First-principles data

WC gives the (100) surface of ZnO [P4_2/mnm] (5.5 Å thick film) an ionization energy of 5.3 eV. In experiments on ZnO (P63mc), the ionisation energy is 8 eV (approximate).